DFT results

Within GGA-PBEsol, Ta3WC4 (Pm-3m) is found to have a density of 14.96 g/cm³, an average nearest-neighbor distance ⟨dNN⟩ of 2.207 angstrom, an a of 4.414 angstrom and a ⟨dNN⟩ (W site, 6-fold coordination) of 2.207 angstrom.
Au8S (F-43m) was studied in GGA-PBEsol, where its density equals 15.28 g/cm³, its average nearest-neighbor distance ⟨dNN⟩ equals 2.594 angstrom, its a equals 8.874 angstrom and its shortest interatomic distance involving Au equals 2.213 angstrom.
Li2AgBi (P4/mmm) (P4/mmm chemical order, 67% hetero-pairs) was studied in LDA, where its density equals 7.683 g/cm³ and its average nearest-neighbor distance ⟨dNN⟩ equals 2.927 angstrom.
Within rev-vdW-DF2, 2H-WSe2 (P63/mmc) is found to have a density of 9.171 g/cm³, an average nearest-neighbor distance ⟨dNN⟩ of 2.546 angstrom, an a of 3.303 angstrom, a c-axis length of 13.10 angstrom and a ⟨dNN⟩ (Se site, 3-fold coordination) of 2.546 angstrom. Experimentally, it has a density of 9 g/cm³ (hexagonal) and a = 3.286 Å (2H).
ordered SnS0.25Se0.75 (Pm) was studied in rev-vdW-DF2, where its density equals 5.786 g/cm³, its average nearest-neighbor distance ⟨dNN⟩ equals 2.737 angstrom, its a equals 4.420 angstrom, its b lattice parameter equals 4.161 angstrom, its c-axis length equals 11.61 angstrom and its cell angle beta (conventional cell) equals 90.00 deg.
Within PBE+D3(BJ), SnMoSe4 (P-3m1) is found to have a density of 6.658 g/cm³, an average nearest-neighbor distance ⟨dNN⟩ of 2.645 angstrom, an a of 3.510 angstrom, a c-axis length of 24.80 angstrom and a ⟨dNN⟩ (Sn site, 6-fold coordination) of 2.713 angstrom.
Within r²SCAN, AgCl (P6_3/mmc) is found to have a density of 4.709 g/cm³, an average nearest-neighbor distance ⟨dNN⟩ of 2.609 angstrom, an a of 4.518 angstrom, a c-axis length of 5.717 angstrom and a ⟨dNN⟩ (Ag site, 4-fold coordination) of 2.671 angstrom. As measured, AgCl (cerargyrite, Fm-3m) has a density of 5.6 g/cm³.
HfPdSi2 (Pmma) was studied in GGA-PBE, where its density equals 8.674 g/cm³, its average nearest-neighbor distance ⟨dNN⟩ equals 2.574 angstrom, its a equals 7.402 angstrom, its b lattice parameter equals 3.677 angstrom, its c-axis length equals 4.798 angstrom and its ⟨dNN⟩ (Pd site, 6-fold coordination) equals 2.575 angstrom.
Within GGA-PBE, Cu2Te (Imm2) is found to have a density of 6.544 g/cm³, an average nearest-neighbor distance ⟨dNN⟩ of 2.525 angstrom, an a of 4.327 angstrom, a b lattice parameter of 6.670 angstrom, a c-axis length of 4.478 angstrom and a shortest interatomic distance involving Cu of 2.522 angstrom. As measured, Cu2Te (hexagonal, P6/mmm) has a density of 7.27 g/cm³.
YAlN2 (P3m1) was studied in GGA-PBE, where its density equals 4.143 g/cm³, its average nearest-neighbor distance ⟨dNN⟩ equals 2.007 angstrom, its a equals 3.478 angstrom, its c-axis length equals 16.52 angstrom and its ⟨dNN⟩ (Y site, 4-fold coordination) equals 2.210 angstrom.
Within GGA-PBEsol, MnPtCu (P3m1) (remark: not the ground state) is found to have a density of 12.96 g/cm³, an average nearest-neighbor distance ⟨dNN⟩ of 2.586 angstrom, an a of 2.703 angstrom, a c-axis length of 6.351 angstrom and a ⟨dNN⟩ (Mn site, 12-fold coordination) of 2.654 angstrom.
Within r²SCAN, Hf3ScN4 (Pm-3m) is found to have a density of 11.56 g/cm³, an average nearest-neighbor distance ⟨dNN⟩ of 2.252 angstrom, an a of 4.505 angstrom and a ⟨dNN⟩ (Sc site, 6-fold coordination) of 2.252 angstrom.